Calculated properties

hydroxyl-terminated α-Al2O3(0001) (15.3 μ-OH/nm²), band of the symmetric Si-C stretch of CH3 bonded to Si (one mode per cell) at the reacting site after the step O-H* + SiMe3Cl → O-SiMe3* + HCl, 1.4 nm² cell by HSE06-D3(BJ) (remark: the product may have lower forms) => mean length of the stretching bonds 1.881 Å
c-boron nitride, carbon–magnesium defect pair (CN–MgB), charge -1, spin 1/2, about C3v symmetry, nucleus: N with 4 B at 1.54 to 1.58 Å, 2.33 Å from the atom with the most spin, mean of 3 alike by DD-PBE0 on HSE06 geometries => isotropic ¹⁴N hyperfine coupling a 16.0 MHz, axial ¹⁴N hyperfine coupling b (A∥ = a + 2b) 3.10 MHz, quadrupole coupling eQVzz/h of ¹⁴N -0.21 MHz, net spin on the atom (in its Voronoi cell) 0.052 electrons
S on Si's site near the interface of SiO2 on Si0.75Ge0.25(001) strained to Si, 3.9 Å into the Si0.75Ge0.25 from interface 1 by hybrid DFT (HSE06) (remark: one site in one model; shallow levels aren't counted) => stable charge with the Fermi level at the VBM of Si0.75Ge0.25 1 e, stable charge with the Fermi level at the CBM of Si0.75Ge0.25 0.00 e
α-cristobalite SiO2(101) with 4.9 single silanols per nm², reaction O-H* + Si(OMe)4 + NH3 → O-Si(OMe)3* + MeOH + NH3 (first ligand exchange), 1.63 nm² cell by r2SCAN+rVV10 => highest occupied level of the slab (before the step, relative to vacuum) -8.31 eV, lowest unoccupied level of the slab (before the step, relative to vacuum) -1.60 eV, highest occupied level of the slab (after the step, with any gaseous product gone, relative to vacuum) -7.26 eV, lowest unoccupied level of the slab (after the step, with any gaseous product gone, relative to vacuum) -0.81 eV
amorphous Ga-Zn oxide (Ga:Zn = 2:1), O atom (bonded to 2 Ga and 1 Zn; 3.08 Å from the defect) at interstitial H (charge -1; as a hydroxyl; nearest metals Zn at 2.3 Å, Ga at 2.4 Å, Zn at 2.9 Å, Ga at 2.9 Å and Ga at 3.1 Å) by LAK on r2SCAN geometries (remark: such values missed their lab check; a learned potential made the glass; metals trap two of the electrons; includes a lasting rearrangement of the glass) => quadrupole coupling C_Q of ¹⁷O 5.01 MHz
amorphous In-Ga-Zn oxide (In:Ga:Zn = 4:1:1), O atom (bonded to 3 In and 1 Ga; to 4 In and 1 Ga without the defect; 2.55 Å from the defect) at an O vacancy holding two H (charge +2; as one H on metal and a hydroxyl; the missing O was bonded to 3 In; nearest metals In at 2.1 Å, In at 2.1 Å, In at 2.2 Å, In at 3.0 Å and In at 3.5 Å) by LAK on r2SCAN geometries (remark: such values missed their lab check; a learned potential made the glass; the structure isn't a minimum in HSE06) => quadrupole coupling C_Q of ¹⁷O 2.77 MHz
N vacancy near the interface of SiO2 on the polar faces of Al0.25Ga0.75N, 5.9 Å into the Al0.25Ga0.75N from interface 2, the N face, (000-1), of Al0.25Ga0.75N against SiO2, at a site bonded to 2 Al + 2 Ga by HISS (remark: one site in one model; not converged with the cell's size; an unsure charge correction; the same calculation in HSE06 missed its lab check) => effective correlation energy U (charge +2) 0.02 eV, effective correlation energy U (charge +1) 2.28 eV
bulk BP (F-43m) in which Se substitutes for 3.12% of the P (N_Se = 1.3×10²¹ cm⁻³), periodic array of neutral dopants, at the undoped r2SCAN lattice, no spin-orbit coupling by LAK on r2SCAN geometries (remark: not checked against measurements) => band velocity relative to the undoped band's (corrected for the array's band folding, at the Fermi surface) 0.95, spectral weight kept by the unfolded band (at the Fermi surface) 88 %, share of the band on Se (at the Fermi surface) 4.9 %, share of the band on the replaced atom before doping (at the Fermi surface) 2.0 %
clean (-111) surface of monoclinic ZrO2, ordered monolayer of the thiol C6H5F9S (R-SH → RS* + H*, R = 1H,1H,2H,2H-perfluorohexyl, H* on a surface anion), 3.38 molecules per nm², 3 per cell by BEEF-vdW on rev-vdW-DF2 geometries (remark: this kind of calculation missed its lab check; such changes were mostly too negative; protons moved, so the layer isn't quite the equation's product) => change in work function on coating (the step in the vacuum level, with no band bending) 0.23 eV
gas-phase ion-pair formation e⁻ + Sc(tBu)Cl2 → Sc(tBu)Cl⁺ + Cl⁻ + e⁻ by CCSD(T)//ωB97X-D3(BJ) (remark: not checked against measurements) => thermochemical threshold energy at 0 K 7.68 eV
initially unpassivated GaN(10-10) with chlorine adsorbed to an areal density of 8.1 atoms/nm², 0.99 nm² cell by r2SCAN+rVV10 (remark: a rebuilt layer, which a real surface needn't reach; from a provisional projection) => mean ICOHP of the intact back bonds to N before the modification (surface Ga bonded to 1 Cl of the added atoms) -6.15 eV, mean ICOHP of the intact back bonds to N after the modification (surface Ga bonded to 1 Cl of the added atoms) -6.13 eV
bare GaAs(110), etch step *GaCl + HCl(g) → *GaCl-Cl + H (on 1 As), where Cl is shared with Ga (HCl splitting its H-Cl bond; once the site has reacted with 1 HCl), 1.35 nm² cell by r2SCAN+rVV10 (remark: its k-points omit Γ, so the gap may be too wide) => computed gap of the thin slab with its surface states (before the step) 1.70 eV, computed gap of the thin slab with its surface states (with the products adsorbed) 1.66 eV
amorphous indium-zinc oxide (1:5 In:Zn), Zn atom (bonded to 4 O; 3.92 Å from the defect) at interstitial H (charge -1; as H on metal; nearest metals Zn at 1.7 Å, Zn at 1.8 Å, Zn at 2.2 Å, Zn at 2.7 Å and Zn at 2.7 Å) by DFT (r2SCAN) (remark: such values missed their lab check; a learned potential made the glass; usually not the lowest form at this charge) => quadrupole coupling C_Q of ⁶⁷Zn 34.4 MHz, field-gradient asymmetry η 0.27
hafnium nitride (HfN) in Fm-3m, freestanding [100]-oriented nanowire, 0.44 nm in diameter,, 6 atoms per repeat, as Hf3N3 by PBEsol on rescaled r2SCAN geometries (remark: this method missed its lab check on elements' work functions; run without spin, though it may be magnetic) => work function 2.76 eV
a-In–Ga–Zn–O with cation ratio In:Ga:Zn = 2:3:1, O atom (bonded to 1 In and 2 Ga; to 2 Ga without the defect; 3.26 Å from the defect) at an O vacancy holding one H (charge +1; as H on metal; the missing O was bonded to 1 In, 2 Ga and 1 Zn; nearest metals Ga at 1.8 Å, Zn at 2.2 Å, In at 2.4 Å, Ga at 3.1 Å and Zn at 3.5 Å) by LAK on r2SCAN geometries (remark: such values missed their lab check; a learned potential made the glass; includes a lasting rearrangement of the glass; the sign means little, as η is near 1) => quadrupole coupling C_Q of ¹⁷O -3.97 MHz
InGaZnO4, recoiling O atom, layered, Ga/Zn-ordered structure, axes b < a < c, bonded to 2 Ga and 2 Zn, 182-atom cell at 0 K, kicked along [-0.03 -1 -0.16], 44° from pointing at a bonded neighbour, on a line that passes 0.7 Å from the Ga atom 3.9 Å ahead, one trajectory after a recoil of 17.2 eV by r2SCAN molecular dynamics => number of vacant Ga sites left 0.00, number of vacant In sites left 0.00, number of vacant O sites left 1, number of vacant Zn sites left 0.00, number of atoms left out of place (interstitial, shifted or on another element's site) 2, number of atoms that took a like atom's site 0.00
ruthenium (Ru) in P6_3/mmc, Sn randomly substituted for Ru, 6.2 per 100 lattice sites, atoms at rest, averaged over directions by LDA + Kubo-Greenwood on PBEsol geometries => residual resistivity 52.7 μΩ cm, residual resistivity per defect concentration 8.4 μΩ cm per % of sites
reaction Mo(NH3)Cp2* → Mo(NH3)(Cp)* + (Cp)* on Mo/N-terminated β-Mo2N(001) by harmonic transition-state theory on RPBE//rev-vdW-DF2 (remark: an adsorbate's ring lies on the surface, and has nearly left its metal; the barrier may be far too high, as the path may not begin at the reactant's lowest pose; no saddle was found on the path) => log10 of the forward rate constant in s⁻¹ (200 °C) 13.0, log10 of the forward rate constant in s⁻¹ (300 °C) 13.1, log10 of the forward rate constant in s⁻¹ (400 °C) 13.1
amorphous form of Ga2O3, Ga atom (bonded to 5 O at 1.88 to 2.01 Å), defect-free, quenched sample 6 by LAK on r2SCAN geometries (remark: such values missed their lab check; a learned potential made the glass) => quadrupole coupling C_Q of ⁷¹Ga 4.5 MHz
sphalerite zinc telluride, platinum at an interstitial site (Pt_i) by DD-RSH-CAM (remark: a lower state may be missing; spin-orbit coupling matters here, and is left out; a charge may not be stable; less sure for a partly filled d or f shell; this method missed its lab check) => transition level above valence band (+2/+1) 0.01 eV, transition level below conduction band (+2/+1) 2.80 eV, transition level above valence band (+1/0) 0.34 eV, transition level below conduction band (+1/0) 2.47 eV, transition level above valence band (0/-2) 2.68 eV, transition level below conduction band (0/-2) 0.13 eV
a-In–Ga–Zn–O with cation ratio In:Ga:Zn = 2:1:2, O atom (bonded to 4 In; 3.89 Å from the defect) at interstitial H (charge +1; as a hydroxyl; nearest metals In at 2.6 Å, In at 2.7 Å, Ga at 2.7 Å, In at 2.8 Å and In at 3.0 Å) by DFT (r2SCAN) (remark: not checked against measurements; a learned potential made the glass; without the cell's charged background, about 0.2 eV higher per unit of positive charge; with the core hole its sign may differ) => initial-state O 1s binding-energy shift (relative to its element's mean in the defect-free film) 0.03 eV, initial-state O 1s binding-energy shift (relative to the same atom without the defect) 0.17 eV
reaction GeH2(GeH3)-GeH3 + OH⁻ (Ge-Ge cleavage, aqueous, Ge cluster model), 4 further explicit waters, etchant at 1 mol/L, direct path with no adduct by r2SCAN-D4/SMD//B3LYP-D4 (remark: this method missed its lab check; the change with temperature is unreliable; ωB97M-V's barriers for Ge and SiGe are far above those from measured etch rates) => log10 of the Eyring rate per bond in s⁻¹ (80 °C, 1 mol/L of etchant) -3.0
wurtzite AlN in P63mc, Ca on Al's site next to Zr on Al's site, charge -1, spin 1/2, about Cs symmetry, nucleus: Ca with 4 N at 2.19 to 2.26 Å, part of the defect, 3.23 Å from the atom with the most spin by DD-PBE0 on HSE06 geometries => quadrupole coupling eQVzz/h of ⁴³Ca -1.30 MHz, net spin on the atom (in its Voronoi cell) 0.030 electrons
H at a regular Si–Si bond near the interface of SiO2 on Si0.5Ge0.5(001) held at the Si lattice constant by strain, 1.6 Å into the Si0.5Ge0.5 from interface 1 by hybrid DFT (HSE06) (remark: one site in one model; its depth differs with its charge; this method missed its lab check) => transition level above valence band of Si0.5Ge0.5 (+1/-1) 0.35 eV
rock-salt magnesium oxide, gallium–scandium defect pair (GaMg–ScMg), charge 0 by DFT (r2SCAN) (remark: such values missed their lab check) => initial-state O 1s binding-energy shift from the perfect crystal (mean over 2 atoms 1.8 Å from the defect's centre) -0.49 eV, initial-state O 1s binding-energy shift from the perfect crystal (mean over 2 atoms 2.6 Å from the defect's centre) 0.54 eV, initial-state O 1s binding-energy shift from the perfect crystal (mean over 2 atoms 2.7 Å from the defect's centre) -0.24 eV, initial-state O 1s binding-energy shift from the perfect crystal (mean over 2 atoms 3.3 Å from the defect's centre) 0.29 eV, initial-state O 1s binding-energy shift from the perfect crystal (mean over 2 atoms 3.4 Å from the defect's centre) 0.16 eV
amorphous HfO2 with a surface OH density of 6.7 nm⁻², band of the bend of OH bonded to two Hf (the higher in wavenumber of 2 such; one mode per cell) at the reacting site after the step O-H* + SiMe3(NMe2) → O-SiMe3* + HNMe2, 1.2 nm² cell by DFT-PBEsol (remark: not checked against measurements; one small patch, and a learned potential made the glass; the product may have lower forms) => infrared intensity (per cell, field normal to the surface) 20 km/mol
V_Ga near the HfO2/(0001)-oriented GaN interface, 6.1 Å into the GaN from interface 1, the Ga face, (0001), of GaN against HfO2, at a site bonded to 4 N by HISS (remark: one site in one model; the defect moves or rebonds away from this site; the same calculation in HSE06 missed its lab check) => effective correlation energy U (charge +3) 0.68 eV
otherwise H-covered 4H-SiC(0001), reaction H2O(g) → OH* + H* (dissociative adsorption) at two neighbouring top atoms (bare Si and bare Si), 0.98 nm² cell by r2SCAN+rVV10 => length of the new O-Si bond in the product 1.64 Å, length of the new H-Si bond in the product 1.49 Å
Si3N4/GaN (polar faces), Ga atom (bonded to 3 N at 1.92 to 1.93 Å; 2.0 Å from the defect's centre; 5.9 Å into the GaN from the interface at the Ga face (0001) of GaN) at an N vacancy (charge +1; 6.0 Å into the GaN from the interface at the N face (000-1) of GaN) in a stack by r2SCAN ΔSCF on HSE06 geometries (remark: atoms' shifts narrowly missed their lab check; one small model of the interface) => core-level Ga 2p binding-energy shift (relative to the mean line inside the GaN without the defect) 0.57 eV
exchange reaction ZrCl4(g) + SiF4(g) → ZrCl3F(g) + SiClF3(g) by ωB97X-D3(BJ) => Zr-Cl distance (reacting bond in the first reactant) 2.31 Å, Zr-Cl Mayer bond order (reacting bond in the first reactant) 1.12, Hirshfeld charge on the Zr in the first reactant 0.63 e, Si-F distance (reacting bond in the second reactant) 1.57 Å, Si-F Mayer bond order (reacting bond in the second reactant) 1.20, Hirshfeld charge on the Si in the second reactant 0.69 e
reaction Rh(EtCp)(cod)* → Rh(EtCp)* + cod* on Rh(211) precovered with 7.9 NH per nm², 1.78 nm² cell, cod: 1,5-cyclooctadiene by RPBE//rev-vdW-DF2 (remark: DFT didn't follow the whole path; the reactant is unbound in this method, so this means little) => activation barrier from the adsorbed reactant 2.46 eV
atomic H on the Al-terminated θ-CuAl2(001) surface, 1.4 H atoms/nm², most stable site by RPBE on rescaled rev-vdW-DF2 geometries (remark: the same calculation in rev-vdW-DF2 missed its lab check on pure metals) => adsorption energy (H taken from gaseous ½ H2, negative if exothermic) 0.03 eV